(1 0 0) Pd₃PtMg₂ surface (Cmmm), 4.0 Å film
functional: v2-sregTM
remark: doubtful
density of states within about 0.2 eV of the Fermi level: 0.663 states/eV per atom

Zr₄GeC₂As, (11-20) slab, about 8 Å thick, with Ti for the outermost Zr
functional: PBEsol
density of states within about 0.2 eV of the Fermi level: 0.451 states/eV per atom
spin polarisation near the Fermi level: 1.95 %
largest spin moment on one atom: 0.191 μB

W4Mn (I4/m), (100) surface, 10.3 Å film
functional: HISS
density of states within about 0.2 eV of the Fermi level: 0.399 states/eV per atom
spin polarisation near the Fermi level: 8.24 %
largest spin moment on one atom: 4.208 μB

(1 0 0) Bi₂Ag₂Sr surface (P4/nmm), 7.1 Å film
functional: LDA
density of states within about 0.2 eV of the Fermi level: 0.486 states/eV per atom

Cr₂FeSe₄ (C2/m)
functional: r2SCAN
density of states within about 0.2 eV of the Fermi level: 0.387 states/eV per atom
spin polarisation near the Fermi level: 31.80 %
largest spin moment on one atom: 3.119 μB
measured: ordered moment 3.4 μB (monoclinic, for Fe, neutron diffraction)

TaTi₂Si₂ (P4/mbm)
functional: r2SCAN
density of states within about 0.2 eV of the Fermi level: 0.407 states/eV per atom

(0 1 0) LaN₂ surface (C2/c), 4.1 Å film
functional: r2SCAN
density of states within about 0.2 eV of the Fermi level: 0.836 states/eV per atom

Pd₄RhSc₅ (P4/mmm)
functional: HSE06
remark: doubtful: the k-mesh, or the interpolation on it, may be too coarse
density of states within about 0.2 eV of the Fermi level: 0.451 states/eV per atom